formula	symmetry	case	measured	theory	remark	result
scandium dioxide	No. 12	-	-	HSE06 hybrid DFT	-	minimum interatomic distance 1.424 angstrom
indium monobismuthide	No. 129	S substituting for Bi, 1 out of 16	-	DFT (PBEsol)	-	unit cell dimension a 4.898 angstrom; c 4.843 angstrom; doped-site bond distance d_avg, averaged over the 4 nearest neighbours 2.719 angstrom; per-atom volume change ΔV/V_0 -0.755 %
Ba₂CoN₂ (barium cobalt nitride)	-	(001) slab, thickness t ≈ 13 Å (ordered-cell indices)	-	DFT (PBEsol)	-	DOS near E_F (about ±0.2 eV) 0.537 states/eV per atom; spin polarization near E_F 91.41 %; maximum local spin moment 0.761 Bohr magnetons
Cr₃Ir intermetallic	No. 223	Al substituting for Ir, 1 out of 8	-	r2SCAN+rVV10+SOC	-	DOS near E_F (about ±0.4 eV) 1.167 states/eV per atom
ordered Hf₀.₅Zr₀.₅NbS₄	No. 12	-	-	r2SCAN+D3(BJ)	-	unit cell dimension a 24.22 angstrom; b 3.515 angstrom; c 6.089 angstrom
Ag4Al3	C2/m	(001) surface, 13.0 Å film	-	r2SCAN meta-GGA	-	DOS near E_F (about ±0.2 eV) 0.295 states/eV per atom
Sc3ZrO	Cm	neutral Zr vacancy (13-fold site), 30-atom cell	-	DFT (PBEsol)	-	DOS near E_F (about ±0.4 eV) 1.082 states/eV per atom
ordered Ga₀.₂₅Al₀.₇₅P₀.₂₅Sb₀.₇₅	No. 160	neutral Ga vacancy, 32-atom supercell	-	HSE06 hybrid DFT	-	DOS near E_F (about ±0.4 eV) 0.237 states/eV per atom
(001) Y₂OS₂ surface	No. 14	t_film = 6.7 Å	-	DFT-LDA	doubtful: it includes the strain energy of another functional's geometry	specific surface energy 1.04 J m-2
MoPt₄Ni₃ intermetallic	No. 12	Au substituting for Ni (next to 4 Mo and 8 Pt), 1 out of 12	-	r2SCAN meta-GGA	-	energy of substitution 1.01 eV
TiPt2Al	P4/mmm	(110) surface, 8.0 Å film	-	MS-B86bl	doubtful: it includes the strain energy of another functional's geometry	specific surface energy 1.83 J m-2
Mg12AuIn3	P4/mmm	-	-	OFR2	-	DOS near E_F (about ±0.4 eV) 0.426 states/eV per atom
Ca₃InGa intermetallic	No. 63	-	-	DFT (PBEsol)	-	lowest zone-center optical phonon frequency (negative if imaginary) 43.32 cm⁻¹
L10 NiPt	P4/mmm	W substituting for Pt, 1 in 16	-	DFT (PBEsol)	-	DOS near E_F (about ±0.4 eV) 1.509 states/eV per atom; spin polarization near E_F -16.52 %; total magnetization of the cell 7.47 Bohr magnetons; maximum local spin moment 0.402 Bohr magnetons
β-potassium silyl	-	-	-	HSE06 hybrid DFT	-	theoretical maximum gap around the Fermi energy 3.303 eV; theoretical highest occupied to lowest unoccupied eigenvalue gap 3.303 eV
(010) MnBSi surface	No. 11	t_film = 5.7 Å	-	mBEEF	doubtful	magnetization M 0.27 μB/atom
NaRhS2	P-3m1	-	-	r2SCAN+rVV10	-	theoretical minimum vertical band gap 1.357 eV
Ga2MnWO8	Cmmm	neutral O vacancy (next to 2 Ga and 1 W), 24-atom cell	-	DFT (PBEsol)	-	total magnetization of the cell 6 Bohr magnetons; maximum local spin moment 2.595 Bohr magnetons
In3GaSe2S2	Pm	neutral Ga-on-In antisite (next to 1 In, 1 S and 2 Se), 32-atom cell, from the pure elements	-	PET-OMAD-S+D3(BJ) (machine-learned potential)	-	E_form -0.22 eV
NbMoSi (niobium molybdenum silicide)	No. 62	-	-	HSE06 hybrid DFT	doubtful: it includes the strain energy of another functional's geometry	ΔE_f -0.57 eV/atom
K₂Pb₂O₃ (potassium lead oxide)	No. 199	neutral O self-interstitial, 28-atom supercell	-	DFT (PBEsol)	-	theoretical maximum gap around the Fermi energy 0.659 eV; theoretical highest occupied to lowest unoccupied eigenvalue gap 0.659 eV
Bi₇SbP₆Se₂	No. 8	-	-	r2SCAN meta-GGA	-	ΔE_f 0.05 eV/atom
SrAuF₄ (strontium gold fluoride)	No. 140	neutral Au on the Sr site, vs. pure elements, 24 atoms/cell	-	DFT (PBEsol)	-	E_form 9.73 eV
MgV₂Ga₄ intermetallic	No. 139	neutral Ga vacancy, vs. pure elements, 28 atoms/cell	-	SOGGA11	doubtful: it includes the strain energy of another functional's geometry	E_form 1.05 eV
BiAl₂SbO₈	No. 65	-	-	r2SCAN meta-GGA	-	unit cell dimension a 6.376 angstrom; b 6.483 angstrom; c 6.193 angstrom
BiNi₂SbAsP	No. 4	-	-	MS-PBEl	-	DOS near E_F (about ±0.4 eV) 0.388 states/eV per atom
MgAlB₄ (magnesium aluminum boride)	No. 191	(112̄0) slab, t_film = 9.1 Å	bulk MgAlB4 (phase not stated): band gap = 0 eV (a metal, no gap)	HSE06 hybrid DFT	-	theoretical E_gap 0.00 eV
NbRhSi (niobium rhodium silicide)	No. 62	Au substituting for Rh, 1 out of 8	-	HSE06 hybrid DFT	doubtful: it includes the strain energy of another functional's geometry	energy of substitution 2.20 eV
GeSiN₂O	No. 25	neutral Ge vacancy, 40-atom supercell	-	HSE06 hybrid DFT	-	average displacement of first-nearest-neighbor atoms away from the defect site 0.115 angstrom; maximum change in position of a host atom 0.236 angstrom
Sr2Rh4BiSb3	C222	neutral Rh vacancy (site 2 of 3), 30-atom cell, from the pure elements	-	r2SCAN meta-GGA	-	E_form 0.67 eV
(110) Al₂SbBi surface	No. 122	t_film = 17.7 Å	-	sX-LDA	-	IP 4.88 eV
Cs₂PbO₂ (cesium lead oxide)	No. 2	K substituting for Cs (site 3 of 4), 1 out of 16	-	WC	doubtful: it includes the strain energy of another functional's geometry	energy of substitution 0.18 eV